Calculated properties

Within N12, the (0001) surface of Pt3Cu2 (space group R-3m) (10.8 Å film) is found to have a computed energy band gap of 0.00 eV.
Within HSE12s, Hf6Zn4InPb (space group I4/mmm) is found to have a computed energy band gap of 0.00 eV.
Within PBEsol, orthorhombic MgCd2Te3 (space group Cmc21) is found to have a computed energy band gap of 1.22 eV.
The (0001) surface of Ba3CrN3 (space group P63/m) (13.5 Å film) was studied in r²SCAN+rVV10, where its computed energy band gap equals 0.00 eV.
Within HSE06, a (101) film of Zr6C2N (about 10 Å thick ({301} on the underlying tetragonal axes), with Si for the outermost C) is found to have a computed energy band gap of 0.00 eV.
monoclinic Cs4NiO4 (space group C2/m) was studied in HSE06, where its computed energy band gap equals 1.51 eV.
Within HSE06, the (11-20) surface of HgZn2S2Se (space group R3m) (3.9 Å film) is found to have a computed energy band gap of 3.24 eV.
The (100) facet of tetragonal BaPtGa3 (space group I4mm) (8.9 Å film) was studied in optB88-vdW, where its computed energy band gap equals 0.00 eV.